DFT results

[DFT (r2SCAN)] Tb12CuAl3 (#229) (remark: 4f moments left out; the magnetic order is undecided): largest atom-resolved magnetic moment = 0.12 Bohr magnetons, magnetization = 0.06 T, magnitude of the spin polarisation P at the Fermi energy = 5 %, energy gain of the FM state over the most stable alternative spin configuration = 0.0 meV per magnetic atom